Computed values

* FeCoB2 (Pmc2_1): PET-OMat-S (machine-learned potential) energy of mixing from FeB and CoB in the Pnma structure 14.56 meV/atom